DFT results

Task: estimate the HSE06 with independent particles result for hollandite-type MnO2.
Answer: Vd (HSE06 bands) 11.8, ε∞ (HSE06-IPA) 5.61 and optical absorption coefficient at 193 nm (HSE06 bands) 106.40 per μm

Task: estimate the HSE06 with independent particles result for alpha-BiTaO4.
Answer: Vd (HSE06 bands) 26.5 and ε∞ (HSE06-IPA) 4.75

Q: What does HSE06 with independent particles give for Sr6SnO8 in Fm-3m?
A: The Vd (HSE06 bands) is 35.7, the ε∞ (HSE06-IPA) is 3.12 and the optical absorption coefficient at 193 nm (HSE06 bands) is 24.98 per μm.

Q: What does HSE06 with independent particles give for Mg3NiO4 in Pm-3m?
A: The Vd (HSE06 bands) is 42.8, the ε∞ (HSE06-IPA) is 3.25 and the optical absorption coefficient at 248 nm (HSE06 bands) is 0 per μm.

Task: estimate the HSE06 with independent particles result for NaCa3RuO6 in R-3c.
Answer: Vd (HSE06 bands) 7.7, ε∞ (HSE06-IPA) 4.39 and optical absorption coefficient at 193 nm (HSE06 bands) 47.42 per μm